First-principles data

- RhZn5 (space group P-62m): r2SCAN hyperbolic window width 0.00 eV, average interband ε₂ between 800 and 2500 nm 34
- PbSc<sub>2</sub>(SeO<sub>3</sub>)<sub>4</sub> (space group P1): r2SCAN E<sub>form</sub> -1.73 eV atom⁻¹
- Fe<sub>3</sub>Co<sub>4</sub>Zn (space group P4/mmm): r2SCAN worst-axis ρ<sub>0λ</sub> 12.0 ×10⁻¹⁶ Ω m², degree of spin polarization of the current 94 %
- AgGa<sub>7</sub>Al<sub>3</sub> (space group P3m1): r2SCAN EFG tensor eigenvalue V<sub>zz</sub> for Ag -4.04 ×10²¹ V/m², electric field gradient asymmetry η at the silver nucleus 0.00, EFG tensor eigenvalue V<sub>zz</sub> for Al -1.37 ×10²¹ V/m², electric field gradient asymmetry η at the aluminum nucleus 0.09, unsigned quadrupole coupling constant (QCC) of Al 4.86 MHz, highest NQR transition frequency for Al 1.45 MHz